Simulation summary

Within PET-MAD-S 1.6 (machine-learned potential), Al2AsSb (space group P4/mmm) is found to have an elastic constant C44 of 23.45 GPa, a Poisson's ratio (Hill average) of 0.300, a longitudinal speed of sound in a polycrystal of 4.920 km/s, a transverse speed of sound in a polycrystal of 2.629 km/s and an elastic Debye temperature of 316.8 K.
Within Stillinger-Weber (force field), trigonal Zn8S3Se3Te2 (space group P3m1, #156) is found to have an elastic constant C44 of 29.20 GPa.
Within PET-OMat-S (machine-learned potential), rhombohedral ordered Sc0.5In0.5N (space group R-3m, #166) ((11-20) in-plane biaxial strain of +2%) is found to have a lowest optical phonon at the zone centre (negative if imaginary) of 108.4 cm⁻¹.
Within PET-OMat-S (machine-learned potential), rhombohedral Zn3Hg2S2Se3 (space group R3m, #160) is found to have a formation energy of -0.48 eV per atom.
Within DFT (PBEsol), monoclinic TeMoO6 (space group P2_1/m, #11) is found to have a formation energy of -1.39 eV per atom.
Within DFT (PBEsol), cubic Bi2Sn3 (space group Pn-3m, #224) is found to have a volume of 37.4 Å³ per atom.
Within SevenNet-l3i5 (machine-learned potential), trigonal Fe5CuSe6 (space group P-3m1, #164) (under uniaxial strain of -1% in the [11-20] direction) is found to have an energy relative to the unstrained cell of 0.275 meV/atom and a uniaxial stress, positive in tension of -0.569 GPa.
Within DFT-LDA, ZnSe (space group P4/nmm) (remark: doubtful: it includes the strain energy of another functional's geometry) is found to have an energy relative to the zinc blende structure of 177.2 meV/atom.
Within PET-OMAD-S (machine-learned potential), 6H-silicon carbide (P63mc symmetry prior to optimization) is found to have an energy relative to the R3m structure of -0.97 meV/atom.
Within r2SCAN meta-GGA, orthorhombic GaAlCu2O4 (space group Imm2, #44) ((001) in-plane biaxial strain of +1%) is found to have a volume of 10.6 Å³ per atom.
orthorhombic Sn2Si5Ge7 (space group Imm2, #44) (ordered Imm2 structure with 48% unlike-atom pairs) was studied in DFT-LDA (remark: doubtful: it includes the strain energy of another functional's geometry), where its formation energy equals 0.05 eV per atom.
rhombohedral Cd2Pt2FeCr (space group R3m, #160) was studied in PET-OMat-S (machine-learned potential) (remark: not the ground state), where its shear modulus (Hill average) equals 7.22 GPa, its Young's modulus (Hill average) equals 21.11 GPa, its elastic constant C11 equals 122.2 GPa, its elastic constant C12 equals 97.15 GPa, its elastic constant C13 equals 96.69 GPa and its elastic constant C33 equals 89.62 GPa.
Within DFT-LDA, orthorhombic magnesium metasilicate (space group Pbcn, #60) ((001) in-plane biaxial strain of -2.4%) is found to have a hole mass (harmonic mean over directions) of 3.528 m_e, an energy relative to the unstrained cell of 10.67 meV/atom and a mean in-plane stress, positive in tension of -6.647 GPa.
orthorhombic ZnCd2NiMg2 (space group F222, #22) was studied in PET-OMat-S (machine-learned potential), where its formation energy equals -0.12 eV per atom.
Pd3Pb2S2 (space group R-3m) (+2% uniaxial strain along [11-20]) was studied in DFT (PBEsol), where its volume equals 20.2 Å³ per atom.
Within PET-OMAD-S (machine-learned potential), orthorhombic Al2GaAs3 (space group Imm2, #44) is found to have a formation energy of -0.39 eV per atom.